Compound	Theory	Remark	Bond strength (BDE, 0 K) [eV]
Bi(NH₂)₃(g) dissociating to Bi(NH₂)₂(g) and NH₂(g)	PBE0-D3(BJ)//ωB97X-D3(BJ)	not checked against measurements	2.43